{"compound": "non-crystalline InGaZnO4 formed by cooling at 3 kelvin per picosecond", "system": "Ga atom (with a share of the trapped electrons; neighbours O at 1.86 and 1.87 Å; nearest metal Ga at 2.56 Å; 3.53 Å from the defect) at an O vacancy holding one H (charge -1; as H on metal; the missing O was bonded to 1 Ga and 2 Zn; nearest metals Ga at 1.8 Å, Zn at 2.0 Å, Zn at 2.7 Å, Ga at 3.0 Å and Ga at 3.3 Å)", "method": "HSE06 on r2SCAN geometries", "remark": "such values missed their lab check; a learned potential made the glass; metals trap two of the electrons, and in HSE06 such forms are almost never as stable as charge +1; includes a lasting rearrangement of the glass", "quadrupole coupling C_Q of ⁷¹Ga [MHz]": 53.0, "field-gradient asymmetry η": 0.45}